Computed values

Crystal	Space group	Functional	Result
YFe$_4$B	P6/mmm	DFT (r2SCAN)	formation energy -0.16 eV per atom
Sc$_4$BiS$_2$	Cmcm	DFT (r2SCAN)	shear modulus μ 45 GPa; E 115 GPa
AlSiO$_3$	P$\bar{3}$1m	PBE0	net spin moment 0.00 Bohr magnetons per atom
Fe$_2$Ge$_3$	R$\bar{3}$c	DFT (r2SCAN)	formation energy 0.20 eV per atom
HfZr$_2$C$_3$	P$\bar{3}$m1	DFT (r2SCAN)	net spin moment 0.00 Bohr magnetons per atom
D022 TaNi$_3$	-	DFT (r2SCAN)	energy released on N$_2$ uptake 2.70 eV per molecule; first-step N$_2$ uptake by mass 3.9 %
Ga2SbP	I-42d	r2SCAN+rVV10	volumetric mass density 5.08 g/cm^3; energy above the lowest-energy combination of other phases 34 meV/atom; atomisation energy per atom 3.43 eV per atom
Fe$_3$Pt$_2$	I4/mmm	r2SCAN+DMFT at 600 K with a fixed double counting, paramagnetic	DMFT gap in the paramagnetic phase 0.0 eV; largest single-axis instantaneous local moment from dynamical mean-field theory 2.79 μB; largest long-lived local moment of the paramagnet along a single axis from dynamical mean-field theory 2.55 μB